Simulation summary

- Y2CeRb3S6 (C2/m): r2SCAN+rVV10 Y–S nearest-neighbor distance 2.77 Å, Ce–S nearest-neighbor distance 2.86 Å, Rb–S nearest-neighbor distance 3.27 Å
- Sn3Ag4Sr2Sb (P-4m2): r²SCAN Ag–Sn nearest-neighbor distance 2.70 Å, Ag–Sb nearest-neighbor distance 2.86 Å, Sr–Sn nearest-neighbor distance 3.58 Å
- Pt4CeP2 (Pnma): r²SCAN average net Bader charge per Ce atom 1.71 e, average net Bader charge per Pt atom -0.43 e, average net Bader charge per P atom 0.00 e
- TaSe5 (Cmcm): r2SCAN+rVV10 volume-normalized absorption cross section of a small nanosphere in water (400–700 nm) 19 μm²/μm³, volume-normalized absorption cross section of a small nanosphere in water (700–1350 nm) 5.9 μm²/μm³